r2SCAN+rVV10 gives the removal of one surface atom as AlF3(g) on F adsorbed on clean Al(111), coverage 21.8 nm⁻² (A = 0.83 nm² per surface cell) (remark: not checked against measurements; a rebuilt layer, which a real surface needn't reach; an upper bound) a removal energy of the most easily removed site found, with surface species providing any ligands of 3.79 eV. rev-vdW-DF2//r2SCAN+rVV10 predicts that the removal of one surface atom as SiH3(g) on Si(110) terminated with 1 ML H (one per top Si atom) and carrying an extra 6.4 H/nm² (A = 1.25 nm² per surface cell) (remark: not checked against measurements; a rebuilt layer, which a real surface needn't reach; an upper bound) has a removal energy of the most easily removed site found, with surface species providing any ligands of 3.16 eV. rev-vdW-DF2//r2SCAN+rVV10 gives the removal of one surface atom as CuBr(g) on Br adsorbed on clean Cu(110), coverage 11.2 nm⁻² (A = 0.72 nm² per surface cell) (remark: not checked against measurements; a rebuilt layer, which a real surface needn't reach; an upper bound) a removal energy of the most easily removed site found, with surface species providing any ligands of 2.73 eV. r2SCAN+rVV10 predicts that the removal of one surface atom as ZnF2(g) on fluorine-modified amorphous InGaZnO4 (bare starting surface, 0.9 substitutions/nm², each replacing one O with 2 F) (A = 1.16 nm² per surface cell) (remark: not checked against measurements; an upper bound; one patch of a glass that a learned potential made) has a removal energy of the most easily removed site found, with surface species providing any ligands of 5.08 eV. r2SCAN+rVV10 predicts that the removal of one surface atom as SiBr4(g) on Si0.5Ge0.5(100)-(2×1) with one H on each dimer atom, after exchanging 6.5 H per nm² for Br (A = 1.23 nm² per surface cell) (remark: not checked against measurements; an upper bound; one random arrangement of the alloy) has a removal energy of the most easily removed site found, with surface species providing any ligands of 4.16 eV. HSE06//r2SCAN+rVV10 gives the removal of one surface atom as HfF4(g) on initially bare amorphous HfO2, after adsorbing 15.1 HF per nm² (1.20 nm² cell) (remark: not checked against measurements; a rebuilt layer, which a real surface needn't reach; an upper bound; one patch of a glass that a learned potential made) a removal energy of the most easily removed site found, with surface species providing any ligands of 2.14 eV. rev-vdW-DF2//r2SCAN+rVV10 gives the removal of one surface atom as AlF3(g) on fluorine-modified amorphous Al2O3 (bare starting surface, 9.9 substitutions/nm², each replacing one O with 2 F) (A = 1.11 nm² per surface cell) (remark: not checked against measurements; a rebuilt layer, which a real surface needn't reach; an upper bound; one patch of a glass that a learned potential made; the slab may be too thin) a removal energy of the most easily removed site found, with surface species providing any ligands of 2.85 eV. rev-vdW-DF2//r2SCAN+rVV10 predicts that the removal of one surface atom as GeF4(g) on HF/Ge(100) at a coverage of 4.7 HF per nm², starting from the clean p(2×2) buckled-dimer surface (A = 1.28 nm² per surface cell) (remark: not checked against measurements; a rebuilt layer, which a real surface needn't reach; an upper bound) has a removal energy of the most easily removed site found, with surface species providing any ligands of 3.00 eV.